| Crystal | Space group | System | Theory | Result |
|---|---|---|---|---|
| triclinic Ba3SrMo4O16(01-1) | P1, no. 1 | outermost layer 2 Ba, subsurface 2 O, from the bulk band edges | r2SCAN | ionization potential 5.71 eV |
| tetragonal EuC2(101) | I4/mmm, no. 139 | outermost layer half a plane of Eu, subsurface C | r2SCAN | work function 2.31 eV |
| SrBiO3 | P21/c | (010) surface, ending in O over O and SrO, from the bulk band edges | r2SCAN | ionization potential 4.87 eV |
| cubic Li2O | Fm-3m, no. 225 | substitutional nitrogen impurity at the oxygen site | r2SCAN with HSE06 band edges | transition level above valence band (+1/0) 1.21 eV; transition level below conduction band (+1/0) 5.44 eV; transition level above valence band (0/-1) 3.10 eV; transition level below conduction band (0/-1) 3.56 eV |
| YMg0.5Zn0.5 | Pm-3m | random alloy | r2SCAN | mean nearest neighbour distances (Y–Mg) 3.25 Å; mean nearest neighbour distances (Y–Zn) 3.15 Å |
| hexagonal La5Si3O13(10-10) | P6_3/m, no. 176 | outermost layer 2 O, subsurface SiO | r2SCAN | work function 3.88 eV |
| rhombohedral AgInS2 | R-3m, no. 166 | silver vacancy, growth conditions most conducive to defect formation | r2SCAN with HSE06 band edges | formation energy with Fermi level in mid gap 0.26 eV |
| half-Heusler MnPtSn(100) | F-43m, no. 216 | outermost layer Pt, subsurface MnSn and, on the other side, outermost layer MnSn, subsurface Pt | r2SCAN | mean surface energy 1.43 J/m²; mean tensile surface stress averaged over directions 0.7 N/m |